| formula | symmetry | functional | result |
|---|---|---|---|
| BaPd$_{4}$Au$_{8}$ | I4/mmm | r²SCAN | Ba 5d projected DOS at the Fermi level (states/eV per Ba atom) 0.23; Pd 4d projected DOS at the Fermi level (states/eV per Pd atom) 0.34; Au 5d projected DOS at the Fermi level (states/eV per Au atom) 0.10 |
| Sc$_{2}$Ni$_{3}$Ga$_{5}$ | Cmc2$_{1}$ | r²SCAN | Sc 3d projected DOS at the Fermi level (states/eV per Sc atom) 0.59; Ni 3d projected DOS at the Fermi level (states/eV per Ni atom) 0.36; Ga 4s projected DOS at the Fermi level (states/eV per Ga atom) 0.034; Ga 4p projected DOS at the Fermi level (states/eV per Ga atom) 0.27 |
| La$_{8}$Rh$_{2}$C | C2/m | r²SCAN | La 5d projected DOS at the Fermi level (states/eV per La atom) 0.89; La 4f projected DOS at the Fermi level (states/eV per La atom) 0.084; Rh 4d projected DOS at the Fermi level (states/eV per Rh atom) 0.23; C 2p projected DOS at the Fermi level (states/eV per C atom) 0.24 |
| La$_{2}$CoZnIn | P4/mmm | r²SCAN | La 5d projected DOS at the Fermi level (states/eV per La atom) 0.50; La 4f projected DOS at the Fermi level (states/eV per La atom) 0.092; Co 3d projected DOS at the Fermi level (states/eV per Co atom) 0.50; Zn 3d projected DOS at the Fermi level (states/eV per Zn atom) 0.009; In 5s projected DOS at the Fermi level (states/eV per In atom) 0.024; In 5p projected DOS at the Fermi level (states/eV per In atom) 1.21 |
| Zr3Ni4As4 | Pm | r²SCAN | Zr 4d projected DOS at the Fermi level (states/eV per Zr atom) 0.31; Ni 3d projected DOS at the Fermi level (states/eV per Ni atom) 0.21; As 4s projected DOS at the Fermi level (states/eV per As atom) 0.007; As 4p projected DOS at the Fermi level (states/eV per As atom) 0.077 |
| La$_{2}$Ru | Pnma | r²SCAN | La 5d projected DOS at the Fermi level (states/eV per La atom) 0.42; La 4f projected DOS at the Fermi level (states/eV per La atom) 0.032; Ru 4d projected DOS at the Fermi level (states/eV per Ru atom) 0.13 |
| MoMn$_{2}$GeN | P4/mbm | r²SCAN | Mo 4d projected DOS at the Fermi level (states/eV per Mo atom) 0.98; Mn 3d projected DOS at the Fermi level (states/eV per Mn atom) 0.49; Ge 4s projected DOS at the Fermi level (states/eV per Ge atom) 0.035; Ge 4p projected DOS at the Fermi level (states/eV per Ge atom) 0.20; N 2p projected DOS at the Fermi level (states/eV per N atom) 0.078 |
| Ti4Nb2Al3C3 | C2/c | r²SCAN | Ti 3d projected DOS at the Fermi level (states/eV per Ti atom) 0.66; Nb 4d projected DOS at the Fermi level (states/eV per Nb atom) 0.61; Al 3p projected DOS at the Fermi level (states/eV per Al atom) 0.13; C 2p projected DOS at the Fermi level (states/eV per C atom) 0.033 |
| Co$_{2}$O(PO$_{4}$) | I4$_{1}$/amd | r2SCAN+U | Co 3d projected DOS at the Fermi level (states/eV per Co atom) 0.23; P 3p projected DOS at the Fermi level (states/eV per P atom) 0.003; O 2p projected DOS at the Fermi level (states/eV per O atom) 0.089 |
| Pt$_{5}$InP | P4/mmm | r²SCAN | Pt 5d projected DOS at the Fermi level (states/eV per Pt atom) 0.16; In 5s projected DOS at the Fermi level (states/eV per In atom) 0.049; In 5p projected DOS at the Fermi level (states/eV per In atom) 0.12; P 3p projected DOS at the Fermi level (states/eV per P atom) 0.085 |
| YMnC$_{2}$ | Amm2 | r²SCAN | Y 4d projected DOS at the Fermi level (states/eV per Y atom) 0.34; Mn 3d projected DOS at the Fermi level (states/eV per Mn atom) 0.53; C 2p projected DOS at the Fermi level (states/eV per C atom) 0.11 |
| Y3Fe8Al | R3m | r²SCAN | Y 4d projected DOS at the Fermi level (states/eV per Y atom) 0.44; Fe 3d projected DOS at the Fermi level (states/eV per Fe atom) 0.59; Al 3p projected DOS at the Fermi level (states/eV per Al atom) 0.38 |
| Y3Zr3Rh9Si2 | P-62m | r²SCAN | Y 4d projected DOS at the Fermi level (states/eV per Y atom) 0.23; Zr 4d projected DOS at the Fermi level (states/eV per Zr atom) 0.23; Rh 4d projected DOS at the Fermi level (states/eV per Rh atom) 0.21; Si 3p projected DOS at the Fermi level (states/eV per Si atom) 0.19 |
| Y$_{2}$Ir$_{4}$AlSn$_{3}$ | P-4m2 | r²SCAN | Y 4d projected DOS at the Fermi level (states/eV per Y atom) 0.86; Ir 5d projected DOS at the Fermi level (states/eV per Ir atom) 0.52; Al 3p projected DOS at the Fermi level (states/eV per Al atom) 0.58; Sn 5s projected DOS at the Fermi level (states/eV per Sn atom) 0.037; Sn 5p projected DOS at the Fermi level (states/eV per Sn atom) 0.40 |
| Ti$_{5}$Co$_{6}$Ga | Immm | r²SCAN | Ti 3d projected DOS at the Fermi level (states/eV per Ti atom) 0.59; Co 3d projected DOS at the Fermi level (states/eV per Co atom) 0.17; Ga 4s projected DOS at the Fermi level (states/eV per Ga atom) 0.015; Ga 4p projected DOS at the Fermi level (states/eV per Ga atom) 0.20 |
| RhPd4Al5 | P4/mmm | r²SCAN | Rh 4d projected DOS at the Fermi level (states/eV per Rh atom) 0.58; Pd 4d projected DOS at the Fermi level (states/eV per Pd atom) 0.21; Al 3p projected DOS at the Fermi level (states/eV per Al atom) 0.29 |